When an extra Cu atom in amorphous In2O3 (mean over cells' lowest sites) is calculated with HSE06 on r2SCAN geometries (remark: not checked against measurements; a learned potential made the glass; charge or spin leaves the guest in some cells; an electronic state is unsure; inside a band), the (2+/+) charge transition level above the VBM is 2.12 eV. When Pca2₁ HfO2 with 12.5% Lu on cation sites, compensated by vacancies on 3.12% of O sites (fully relaxed, one Hf28Lu4O62 SQS, lowest unconstrained polarization switching pathway found for 32 f.u.) is calculated with r2SCAN+rVV10 (remark: not checked against measurements), the polarization reversal barrier is 33.6 meV per formula unit. When monoclinic (P21/c) HfO2 with Gd on 6.25% of the cation sites, Ti on 3.12% of the cation sites and compensating vacancies on 1.56% of the O sites (stress-free, one quasi-random Hf29Gd2TiO63 cell) is calculated with DFT (LDA), the ⟨ε^S⟩, static relative permittivity is 17.6, the lowest eigenvalue of the clamped static dielectric tensor is 14.9, the intermediate principal value of the clamped static dielectric tensor is 18.1 and the largest principal static relative permittivity ε^S is 19.9. We ran rev-vdW-DF2 on the surface reaction BHF_ads → BH_ads + F_ads on single-crystal Ir(211) (remark: this method missed its lab check) and found that its activation energy from the adsorbed reactant is 0.87 eV. We ran DFT-r2SCAN on β-Ga2O3:Cl (C2/m) with [Cl] = 1.6×10²¹ cm⁻³ (2.78% of the O sites) (neutral dopant in a periodic supercell, site coordinated by 3 Ga (1 tetrahedral), undoped r2SCAN lattice parameters, Cs site symmetry, without SOC) (remark: not checked against measurements) and found that its penetration of the Fermi level into the rigid conduction band of the undoped host filled with as many electrons is 1.358 eV and its rigid-band density of states at the Fermi level of the undoped host at the same electron concentration is 2.3e+21 per eV per cm³. When a Ga atom (bonded to 4 O; 3.27 Å from the defect) at interstitial H (charge +1; as a hydroxyl; nearest metals Ga at 2.5 Å, In at 2.6 Å, In at 2.8 Å, Zn at 2.8 Å and Ga at 2.8 Å) in InGaZnO4 in the amorphous state is calculated with HSE06 on r2SCAN geometries (remark: such values missed their lab check; a learned potential made the glass), the ⁷¹Ga quadrupole coupling C_Q (eQV_zz/h) is -13.4 MHz. When NO adsorbate on the clean (111) surface of nickel (intact molecule, surface coverage 1.20 nm^-2) is calculated with r2SCAN+rVV10 (remark: this method missed its lab check), the adsorption energy E_ads (negative = exothermic) is -2.55 eV. When the aqueous cleavage of the Si-O bond of Si(OH)3-OB(OH)2 (a cluster model of borosilicate glass) by OH⁻ (3 further explicit waters, etchant at 1 mol/L, associative path) is calculated with LC-ωPBE-D3(BJ)/SMD//B3LYP-D4 (remark: this method missed its lab check; the change with temperature is unreliable), the log10 of the pseudo-first-order Eyring rate constant per bond in s⁻¹ at 80 °C and 1 mol/L etchant is 4.4.